{"compound": "Ir(acac)3 adsorbed on Ir(111) precovered with 1.2 acac per nm²", "system": "1.61 nm² cell, acac: acetylacetonate", "method": "RPBE//rev-vdW-DF2", "remark": "the same calculation in rev-vdW-DF2 missed its lab check on clean surfaces", "E_ads (negative if bound) [eV]": 2.89, "adsorption energy difference from the bare surface (positive if weaker) [eV]": 1.36}
{"compound": "gas-phase dissociative ionization e⁻ + SbH2(OMe) → SbH(OMe)⁺ + H + 2 e⁻", "method": "r²SCAN-D4//ωB97X-D3(BJ)", "remark": "not checked against measurements", "thermochemical onset at 0 K [eV]": 10.43}
{"compound": "a 4-layer stack of WS2 in AbA BcB CbC AcA stacking", "system": "sites lettered from the bottom, anions in capitals", "method": "r²SCAN+rVV10", "remark": "not checked against measurements", "projected weight of the lowest-energy conduction band state on layer 1 from the bottom [%]": 16, "projected weight of the lowest-energy conduction band state on layer 2 from the bottom [%]": 34, "projected weight of the lowest-energy conduction band state on layer 3 from the bottom [%]": 34, "projected weight of the lowest-energy conduction band state on layer 4 from the bottom [%]": 16}
{"compound": "F_O in a-Al2O3 between platinum electrodes with (111) surfaces", "system": "2.5 Å from the electrode's outer plane at interface 1, at a site bonded to 2 Al + 1 Pt, 9.9×10¹³ per cm²", "method": "LAK", "remark": "one site in one model; run without spin", "Bader electron transfer from the defect to the electrode": 0.44, "charge state of the F atom by Bader charge partitioning [e]": -0.94}
{"compound": "zinc-blende GeSi", "space_group": "F-43m", "system": "W on Ge's site, ordered model, neutral, 2 unpaired electrons, 1e20 defects/cm³", "method": "HSE06 (partly with r²SCAN force constants) + T-matrix and Boltzmann transport", "remark": "the same calculation in r2SCAN missed its lab check; leaves out scattering by the defect's spin or reorientation; from a small supercell, whose images affect the defect strongly; the real, disordered material conducts heat much less well", "decrease in the lattice contribution to the thermal conductivity at room temperature [%]": 68, "defect-induced thermal resistivity at room temperature [m K/kW]": 16}
{"compound": "single Nb-for-Al substitution 2.5 Å under the mixed Al–Sc termination of Al3Sc(111)", "method": "r²SCAN+rVV10 on rescaled rev-vdW-DF2 geometries", "remark": "the same calculation in rev-vdW-DF2 missed its lab check on pure metals", "substitution energy E_sub (Nb on the Al site, elemental solid reference states) [eV]": 1.07, "energy of segregation from the corresponding site 4.9 Å deep to this site (negative if favorable) [eV]": -0.15}
{"compound": "HF adsorbed on dried amorphous SiO2, with strained, exposed Si and 1.4 free OH per nm²", "system": "coverage 0.69 per nm², intact", "method": "RPBE-D3//r²SCAN+rVV10", "remark": "the same calculation in r2SCAN+rVV10 missed its lab check; one small patch, and a learned potential made the glass; the surface is metastable, as it has a lower form", "adsorption energy E_ads (negative = exothermic) [eV]": -0.56}
{"compound": "tetragonal TiPbO3", "space_group": "No. 99", "system": "Mo_i center", "method": "r²SCAN with HSE06 band edges", "remark": "a lower state may be missing; less sure for a partly filled d or f shell; an unsure finite-size correction; the host's gap is unsure", "(6+/5+) transition level above the valence band [eV]": 0.77, "(6+/5+) transition level below the conduction band [eV]": 2.29, "(5+/4+) transition level above the valence band [eV]": 1.08, "(5+/4+) transition level below the conduction band [eV]": 1.98, "(4+/2+) transition level above the valence band [eV]": 1.67, "(4+/2+) transition level below the conduction band [eV]": 1.38}
{"compound": "fluorinated rutile SnO2(110), with 4.7 terminal F and 4.7 bridging F per nm²", "system": "band of the skeletal bend at Sn bonded to two F and four O (mixed with the symmetric Sn-F stretch of F bonded to two Sn; 2 modes per cell), 1.3 nm² cell", "method": "r²SCAN+rVV10", "relative contribution of the named vibration to the band [%]": 44}
{"compound": "m-phase HfO2 (P21/c) containing yttrium at 9.38% and phosphorus at 9.38% of all cations", "system": "stress-free, one quasi-random Hf26Y3P3O64 cell", "method": "r2SCAN meta-GGA", "remark": "not checked against measurements", "mean high-frequency relative permittivity": 4.26}
{"compound": "neutral loss of NH3 on electron ionization of gaseous HfF4(NH3) (products: HfF4⁺ + NH3 + 2 e⁻)", "method": "CCSD(T)//ωB97X-D3(BJ)", "remark": "not checked against measurements", "thermochemical onset at 0 K [eV]": 15.36}
{"compound": "pre-reaction complex of the gas-phase silylation AlCl3 + SiHCl3 → Al(SiCl3)Cl2 + HCl", "system": "singlet", "method": "ωB97X-D3(BJ)", "r(Al–Cl) of the scissile bond [angstrom]": 2.10, "Mayer bond index of the Al-Cl bond that the reaction cleaves": 1.16, "r(H–Si) of the scissile bond [angstrom]": 1.46, "Mayer bond index of the H-Si bond that the reaction cleaves": 0.94, "Al-Si internuclear distance for the bond formed in going from reactants to products [angstrom]": 3.48, "Al-Si Mayer bond order (bond formed by the reaction)": 0.03}
{"compound": "gaseous CoOCl2", "system": "name: dichlorooxocobalt", "method": "ωB97M-V//ωB97X-D3(BJ)", "O 2p contribution to the orbital occupied by the extra electron at the optimized anion geometry [%]": 88, "Co 3d contribution to the orbital occupied by the extra electron at the optimized anion geometry [%]": 7, "Cl 3p contribution to the orbital occupied by the extra electron at the optimized anion geometry [%]": 5, "rms radius of the added electron's orbital at the anion equilibrium geometry [angstrom]": 1.2}
{"compound": "Si", "space_group": "No. 227", "system": "ordered Bi-for-Si substitution (1 per 16 Si sites), neutral Si15Bi cell of symmetry F-43m, in shear on (111) along [11-2], other stresses relaxed", "method": "r2SCAN meta-GGA", "remark": "not checked against measurements; another distortion may set in much earlier; earlier instabilities weren't tested", "theoretical shear strength at the first true-stress peak [GPa]": 7.75, "γ_eng at τ_peak [%]": 44, "relative change in ideal shear strength τ_max vs. the pure host [%]": -18.0}
{"compound": "Zn-doped GaAs (F-43m, 6.25% of Ga sites substituted, 1.4×10²¹ cm⁻³)", "system": "periodic array of neutral dopants, at the undoped r2SCAN lattice, no spin-orbit coupling", "method": "r2SCAN meta-GGA", "remark": "not checked against measurements", "VBM position above EF in the charged, jellium-compensated undoped cell with the same hole count [eV]": 0.346}
{"compound": "reaction AlH2(Me-amd)* → AlH(Me-amd)* + H* on Al/Ni-terminated NiAl(110)", "system": "Me-amd: N,N'-dimethylacetamidinate", "method": "harmonic transition-state theory on optB88-vdW//rev-vdW-DF2", "remark": "the same calculation in rev-vdW-DF2 missed its lab check on barriers", "log10(kf/s⁻¹) at 200 °C": 12.6, "log10(kf/s⁻¹) at 300 °C": 12.6, "log10(kf/s⁻¹) at 400 °C": 12.7, "300 °C reverse rate constant per site at unit coverages, log10(k/s⁻¹)": 11.3, "log10 of the reactive sticking probability at 300 °C": 0.0}
{"compound": "dissociation of adsorbed SiH2(CH3)2 into adsorbed SiH(CH3)2 and H on Mo(110)", "method": "rev-vdW-DF2", "remark": "it probably has a faster way to split", "length of the breaking Si-H bond in the transition state [angstrom]": 1.91, "transition-state imaginary-mode wavenumber with immobile slab atoms, sign dropped [cm^-1]": 260, "net Bader charge on the adsorbate in the activated complex [e]": -0.57, "ΔE_ZPE‡ for the forward reaction [eV]": -0.03}
{"compound": "transition state of the gas-phase reaction Ru(C2H5)Cp(CO)2 + B(OH)(OSiH3)2 → Ru(OB(OSiH3)2)Cp(CO)2 + C2H6", "system": "singlet path, step 2 of 2; second reactant: a molecular model of boron's hydroxyl; surface modeled: silica", "method": "ωB97X-D3(BJ)", "H-C internuclear distance for the bond formed in going from reactants to products [angstrom]": 1.12, "H-C Mayer bond order (bond formed by the reaction)": 0.80}
{"compound": "isolated Al⁰–Sn⁰ atom pair", "system": "lowest electronic state found, head-on collision, by centre-of-mass energy", "method": "scalar-relativistic CCSD(T)", "remark": "not checked against measurements", "distance of closest approach at 1 eV [angstrom]": 1.963, "distance of closest approach at 3 eV [angstrom]": 1.830, "distance of closest approach at 10 eV [angstrom]": 1.592, "distance of closest approach at 30 eV [angstrom]": 1.312, "distance of closest approach at 100 eV [angstrom]": 1.018, "distance of closest approach at 300 eV [angstrom]": 0.784}
{"compound": "surface dissociation step CNH2* + * → CNH* + H* on Ni/Si-terminated NiSi(111)", "method": "harmonic transition-state theory on r²SCAN+rVV10//rev-vdW-DF2", "remark": "the same calculation in rev-vdW-DF2 missed its lab check on barriers", "log10(kf/s⁻¹) at 200 °C": 5.9, "log10(kf/s⁻¹) at 300 °C": 7.2, "log10(kf/s⁻¹) at 400 °C": 8.1, "300 °C reverse rate constant per site at unit coverages, log10(k/s⁻¹)": 3.1}
{"compound": "adsorbate-free monoclinic ZrO2(-111) surface", "system": "ordered monolayer of the carboxylic acid C11H5F17O2 (R-COOH → RCOO* + H*, R = 1H,1H,2H,2H-perfluorodecyl, H* on a surface anion)", "method": "r²SCAN+rVV10 on rev-vdW-DF2 geometries", "remark": "this kind of calculation missed its lab check", "molecular surface concentration (2.25 or 3.38, whichever has the lower energy per molecule) [molecules/nm²]": 2.25}
{"compound": "amorphous Ga-Zn-O with Ga:Zn = 1:2", "system": "Zn atom (bonded to 4 O; 2.65 Å from the defect) at interstitial H (charge -1; as a hydroxyl; nearest metals Ga at 2.3 Å, Zn at 2.3 Å, Zn at 2.4 Å, Zn at 2.6 Å and Zn at 2.7 Å)", "method": "r2SCAN meta-GGA", "remark": "not checked against measurements; a learned potential made the glass; metals trap two of the electrons, and in HSE06 such forms are almost never as stable as charge +1; includes a lasting rearrangement of the glass; without the cell's charged background, about 0.2 eV higher per unit of positive charge; with the core hole its sign may differ", "Zn 1s binding energy shift in the initial-state approximation, relative to the Zn mean in the pristine film [eV]": -0.01, "ΔEB(Zn 1s, initial state) with respect to the same site in the defect-free cell [eV]": -0.34}
{"compound": "the aqueous cleavage of the Ge-Sn bond of GeH3-SnH3 (a cluster model of GeSn) by water", "system": "3 further explicit waters, in pure water, direct path with no adduct", "method": "ωB97M-V/C-PCM//B3LYP-D4", "remark": "this method missed its lab check; no saddle was found, so a constrained structure stands in for it; a structure keeps a stray imaginary mode", "G(TS1) − G(separated reactants) for Ge-O formation and Ge-Sn cleavage at 25 °C [kJ mol⁻¹]": 148.6}
{"compound": "HCHO adsorbed on the clean Co(0001) surface", "system": "coverage 1.19 per nm², intact", "method": "rev-vdW-DF2", "remark": "the same calculation in r2SCAN+rVV10 missed its lab check", "adsorption energy E_ads (negative = exothermic) [eV]": -1.08}
{"compound": "amorphous indium gallium zinc oxide with an atomic ratio of In:Ga:Zn = 1:3:6", "system": "O atom (bonded to 1 Ga and 2 Zn; 2.69 Å from the defect) at an O vacancy holding one H (charge +1; as H on metal; the missing O was bonded to 1 Ga and 2 Zn; nearest metals Ga at 1.8 Å, Zn at 1.9 Å, Zn at 2.3 Å, Zn at 2.6 Å and Ga at 3.3 Å)", "method": "r2SCAN meta-GGA", "remark": "such values missed their lab check; a learned potential made the glass", "¹⁷O quadrupole coupling constant (C_Q) [MHz]": 3.81, "η (EFG)": 0.68}
{"compound": "wurtzite AlN alloyed with La at 16.7% of cation sites, with La filling contiguous (0001) planes in turn", "system": "stress-free, Al40La8N48 cell, lowest unconstrained path found for polarization reversal in 48 formula units", "method": "r²SCAN+rVV10", "remark": "not checked against measurements; the path passes a structure below both polar states; the saddle is unconfirmed", "polarisation switching barrier [meV per formula unit]": 29.3}
{"compound": "OH-terminated amorphous HfO2 (6.7 OH nm⁻²)", "system": "O atom (bonded to C, and to 2 Hf of the surface) of intact adsorbed acetone, coverage 0.84 per nm²", "method": "HSE06 ΔSCF on r²SCAN+rVV10 geometries", "remark": "not checked against measurements; one small patch, and a learned potential made the glass; a bond of the surface opens", "core-level O 1s binding-energy shift (relative to O bonded to C in gaseous acetone) [eV]": -1.99}
{"compound": "aqueous equilibrium [Ce(H2O)9]⁴⁺ + Cl⁻ ⇌ [CeCl(H2O)7]³⁺ + 2 H2O", "method": "ωB97M-V/SMD//B3LYP-D4 with 12 explicit outer waters", "remark": "this method missed its lab check; the method's mean absolute error on like measurements is 1.8 log units", "log K for binding at 25 °C": -1.1, "standard reaction Gibbs energy at 25 °C [kJ mol⁻¹]": 6.1}
{"compound": "Au", "space_group": "No. 225", "system": "W_Au at the (111) intrinsic stacking fault", "method": "r2SCAN meta-GGA", "remark": "not checked against measurements", "segregation energy at the site closest to the fault plane (negative = bound) [eV]": 0.107, "ΔE_seg (most favorable site near the fault, negative = segregation favored) [eV]": 0.010}
{"compound": "the gas-phase reaction Ti(NMe2)3(OSiH3) → Ti(NMe2)3 + OSiH3", "method": "a collision-limit estimate on r²SCAN-D4//PBE0-D3(BJ)", "remark": "not checked against measurements", "log10 k∞ (s⁻¹), upper bound, 200 °C": -38.7, "log10 k∞ (s⁻¹), upper bound, 300 °C": -28.6, "log10 k∞ (s⁻¹), upper bound, 400 °C": -21.6}
{"compound": "amorphous Ga2O3", "system": "Ga atom (neighbours O at 1.84, 1.85, 1.86 and 1.95 Å; nearest metal Ga at 2.95 Å; 2.09 Å from the defect) at an O vacancy (charge +1; the missing O was bonded to 4 Ga; nearest metals Ga at 1.7 Å, Ga at 2.1 Å, Ga at 2.2 Å, Ga at 2.3 Å and Ga at 3.3 Å)", "method": "HSE06 on r²SCAN geometries", "remark": "not checked against measurements; a learned potential made the glass; this method's Ga and In couplings were 30 to 70% too small in two measured radicals; the isotropic part lacks core polarization; this form is never the stable one in HSE06", "isotropic hyperfine parameter for ⁶⁹Ga [MHz]": 117, "smallest-magnitude principal value of the ⁶⁹Ga hyperfine tensor [MHz]": 104, "⁶⁹Ga hyperfine coupling Ayy (intermediate-magnitude principal value) [MHz]": 106, "largest-magnitude ⁶⁹Ga A-tensor principal component [MHz]": 140}
{"compound": "amorphous InGaZnO4 cooled from the melt at 3 K/ps", "system": "O atom (bonded to 2 In and 1 Zn at 1.95 to 2.09 Å), defect-free, quenched sample 2", "method": "LAK on r²SCAN geometries", "remark": "such values missed their lab check; a learned potential made the glass", "¹⁷O quadrupole coupling constant (C_Q) [MHz]": 4.58}